Compound, Symmetry, Case, Functional, Remark, Result
SiO2(101) surface (α-cristobalite) bearing 4.9 OH/nm² as single silanols, -, "reaction O-Hf(NEt2)3* + H → O-Hf(NEt2)2* + HNEt2 (ligand's removal by a hydrogen atom; following O-H* + Hf(NEt2)4 → O-Hf(NEt2)3* + HNEt2; the grafted Hf is bonded to one O and one OH of the surface), surface cell area 1.63 nm²", HSE06-D3(BJ)//r2SCAN+rVV10, not checked against measurements, "reaction energy ΔE, separated reactants → separated products 0.02 eV; energy change from separated reactants to products still adsorbed on the surface -0.58 eV; desorption energy of the gaseous product 0.59 eV"
NiAl, Pm-3m, "randomly distributed substitutional S on Al sites, mean over directions with stationary atoms, defect-to-lattice-site ratio 6.1:100, or 12% of the aluminum positions", LDA + Kubo-Greenwood on PBEsol geometries, many defects may have changed form on relaxing; not fully relaxed, ρ_0 53.6 μΩ-cm; residual electrical resistivity normalized by defect concentration 8.7 μΩ cm per % of sites
Ge(110) surface with each topmost Ge atom bonded to one H atom, -, "etch step (*Ge)(*GeH)Ge(OH)2 + H2O(g) → (*Ge)Ge(OH)3 + *GeH2 (H2O breaking the Ge-Ge chain bond; once the site has reacted with 1 H2O), 1.36 nm² supercell", HSE06-D3(BJ)//r2SCAN+rVV10, "its k-points omit Γ, so the gap may be too wide", "calculated energy gap E_g of the thin slab with its surface states prior to the reaction 2.38 eV; energy of the highest occupied state of the initial slab, referenced to vacuum -5.19 eV; vacuum-aligned LUMO level of the starting slab -2.80 eV; calculated E_g of the thin slab at the TS, surface states included 1.98 eV; calculated bandgap of the thin slab with surface states in the adsorbed-product configuration 2.10 eV"
oxidation of the Si-Si bond in the silicon cluster model SiF3-SiH3 by aqueous H2O2/HCl, -, "3 extra waters included explicitly, relative to the preassociated etchant at 1 M, multistep oxidation path", ωB97M-V/SMD//B3LYP-D4, this method missed its lab check; the change with temperature is unreliable, "free energy of activation ΔG_act (80 °C, max. rise from reactants or any prior minimum) 74.1 kJ mol⁻¹; log10 k (Eyring, per bond, k in s⁻¹, 80 °C, 1 M preassociated etchant) 1.9"
amorphous In-Ga-Zn oxide (In:Ga:Zn = 2:3:1), -, "O atom (neighbours Ga at 1.83 Å (which has 4 O), Ga at 1.92 Å (4 O), In at 2.36 Å (6 O), Zn at 2.42 Å (5 O)), defect-free, quenched sample 7, 1 eV broadening, energy scale calibrated to ZnO's measured peak", r2SCAN with half a core hole, such values missed their lab check; a learned potential made the glass, leading-edge position of the O K-edge XAS at σ_abs = 0.25 Mb 532.72 eV; center of gravity of the O K-edge absorption from 528 to 548 eV 538.49 eV; O K-edge XAS peak position (1st of 3 peaks) 534.8 eV; photon energy of O K-edge absorption peak 2 of 3 536.8 eV; energy of the 3rd of 3 absorption maxima at the oxygen K edge 540.6 eV
bare rutile GeO2(110), -, "ordered monolayer of the amine C6H7N (R-NH2 → RNH2*, R = phenyl), areal density 4.2 nm⁻², 3-molecule supercell", r2SCAN+rVV10 on rev-vdW-DF2 geometries, not checked against measurements; sensitive to the slab's thickness; not every molecule is bonded to the surface, monolayer formation energy per molecule from the uncoated substrate and the vapor (negative values favorable) -1.66 eV
amorphous indium gallium zinc oxide with an atomic ratio of In:Ga:Zn = 3:1:1, -, "In atom (bonded to 6 O; to 5 O without the defect; 2.68 Å from the defect) at interstitial H (charge -1; as a hydroxyl; nearest metals Zn at 2.4 Å, In at 2.6 Å, Ga at 2.6 Å, In at 2.7 Å and In at 2.9 Å)", r²SCAN, "such values missed their lab check, which had only other elements; a learned potential made the glass; metals trap two of the electrons, and in HSE06 such forms are almost never as stable as charge +1; includes a lasting rearrangement of the glass; the sign means little, as η is near 1", ¹¹⁵In nuclear quadrupole coupling constant (C_Q) -132 MHz; η (EFG) 0.91
zinc blende ZnS, -, "(H_i + H_i) complex, charge 0, D2d symmetry, local vibrational mode: the 2nd highest of 4, mainly a rattling of the whole H2 molecule, 2-fold degenerate", r²SCAN, -, ω_harm 765 1/cm; harmonic frequency calculated in the 64-atom host supercell with one k-point 766 1/cm; harmonic LVM frequency ω after D substitution of both H atoms in the defect 548 1/cm
bixbyite In2O3, -, "C_O defect, charge +3, spin 1/2, about C1 symmetry, nucleus: In with 5 O at 2.09 to 2.18 Å, 4.19 Å from the atom with the most spin", DD-PBE0 on HSE06 geometries, this charge is never the stable one; the isotropic part lacks core polarization, Fermi contact hyperfine parameter a of ¹¹⁵In 57.7 MHz; ¹¹⁵In dipolar hyperfine coupling T (A∥ = A_iso + 2T) 2.04 MHz
PF3 adsorbed on Al/Rh-terminated RhAl(110) precovered with 7.9 P per nm², -, 1.01 nm² cell, rev-vdW-DF2, this method missed its lab check on clean surfaces; the layer has a lower arrangement that the search missed; the search may have missed a lower arrangement of the layer, "adsorption energy, with more negative values meaning stronger binding -0.40 eV"
"Sc- and V-codoped o-HfO2 (Pca2₁), Sc at 6.25% and V at 6.25% of the cation sublattice", -, "zero stress, single Hf28Sc2V2O64 SQS, homogeneous polarization switching via Pbcm, O ions crossing the cation planes", r²SCAN, not checked against measurements, polarization reversal barrier 151.7 meV per formula unit; energy difference between the reversed and initial states at fixed dopant positions 2.0 meV per formula unit; switched charge density along c divided by two (P_s) 81.3 μC cm⁻²
amorphous In-Zn-O with In:Zn = 1:3, -, "O atom (bonded to 2 In and 2 Zn; 1.75 Å from the defect) at interstitial H (charge -1; as a hydroxyl; nearest metals Zn at 2.5 Å, In at 2.5 Å, Zn at 2.6 Å, In at 2.7 Å and Zn at 2.7 Å)", HSE06 on r2SCAN geometries, "such values missed their lab check; a learned potential made the glass; it may ionize in a larger cell; metals trap two of the electrons, and in HSE06 such forms are almost never as stable as charge +1", ¹⁷O quadrupolar coupling constant C_Q 2.36 MHz